Formula & Space group & Case & Theory & Remark & Result \\
\hline
HfZrNbTe₆ & - & substitutional I on the Te site (next to 1 Hf and 2 Zr) in a sheet, 1 in 18 & GGA-PBE & doubtful & density of states within about 0.4 eV of the Fermi energy 0.506 states/eV per atom \\
Sr₄SeS₃ & Pm3̄m, #221 & - & PET-OMat-S+D3(BJ) (machine-learned potential) & - & polycrystalline shear wave velocity 2.901 km s⁻¹; Debye characteristic temperature from elastic data 316.3 K \\
dimagnesium silicate & I4₁/amd, #141 & substitutional Ga on the Si site, 1 in 4 & GGA-PBEsol & - & total magnetization of the cell 0.999 μ_B; maximum atom-resolved spin moment 0.130 μ_B \\
PbSnSe₂(100) slab & P4/nmm, #129 & 8.7 Å film & DFT-LDA & - & conduction band minimum below the vacuum level 4.00 eV \\
Sc2InAl3N6 & P31m & (10-10) surface, 14.8 Å film & DFT-LDA & - & computed electronic band gap 2.11 eV \\
GaSbTe₃ & R3m, #160 & - & PBE+D3(BJ) & - & heat of formation -0.14 eV per atom \\
ScAl3N4 & P3m1 & Si substituting for Al (site 1 of 3), 1 in 12 & GGA-PBEsol & doubtful & total magnetization of the cell 0.124 μ_B; maximum atom-resolved spin moment 0.011 μ_B \\
SnSiO₄ & P2, #3 & - & GGA-PBEsol & - & electron effective mass m* 0.54 m0 \\
MnFeNi & P3m1 & (11-20) surface, 3.7 Å film & GGA-PBE & doubtful & work function φ 4.44 eV \\
Ru₄Co₃ & R3̄m, #166 & - & SevenNet-l3i5 (machine-learned potential) & - & minimum optical phonon frequency ω_min at the Γ point (imaginary modes negative) 43.04 cm⁻¹ \\
vanadium tribromide & R3̄, #148 & two-dimensional crystal, 1 layer & optB88-vdW & - & computed electronic band gap 0.00 eV \\
TiSnSSe3 & Pm & - & PBE+D3(BJ) & - & volume per atom 22.9 Å^3/atom \\
ZrWSe₂Te₂ & P3m1, #156 & substitutional Sb on the Zr site, 1 in 4 & r2SCAN+rVV10 & - & density of states within about 0.4 eV of the Fermi energy 0.350 states/eV per atom \\
lead zirconate titanate 50/50(010) slab & Amm2, #38 & 16.0 Å film & DFT-LDA & - & valence band maximum below the vacuum level 5.76 eV \\
Al2NP & P3m1 & Se substituting for P, 1 in 9 & SCAN & - & computed E_LUMO − E_HOMO 0.000 eV \\
C11b niobium disilicide & - & neutral Si-site vacancy, 27-atom cell, Si-rich & GGA-PBE & doubtful: it includes the strain energy of another functional's geometry & formation energy E_f 2.65 eV \\
TiMoN₂ & P3̄m1, #164 & substitutional B on the N site, 1 in 18 & GGA-PBE & - & density of states within about 0.4 eV of the Fermi energy 0.435 states/eV per atom \\
HgZn4S5 & R3m & - & PBEsol+D3(BJ) & - & electron effective mass m* 0.14 m0 \\
Cd₂ZnS₂Se(010) slab & Imm2, #44 & 12.1 Å film & PBEsol+D3(BJ) & - & valence band maximum below the vacuum level 5.78 eV \\
B4N3P & R-3m & sheet, 5 layers & r2SCAN+D3(BJ) & - & ⟨dNN⟩ 1.509 angstrom; thickness between the outermost atoms 16.80 angstrom; mean layer spacing 3.899 angstrom \\
PdPtF₆ & R3̄, #148 & - & r²SCAN & doubtful: it includes the strain energy of another functional's geometry & heat of formation -1.39 eV per atom \\
CdAl₂SnO₆ & P3̄m1, #164 & neutral Li interstitial, 30-atom cell & r2SCAN+D3(BJ) & - & maximum host-atom displacement 2.200 angstrom \\
Bi2O2S & Fmmm & neutral O vacancy, 25-atom cell & r²SCAN & doubtful: the cell isn't fully relaxed & computed largest energy gap near the Fermi level 1.054 eV; computed E_LUMO − E_HOMO 1.054 eV \\
TiVO4 & Pmn21 & - & HSEsol & - & maximum atom-resolved spin moment 0.974 μ_B \\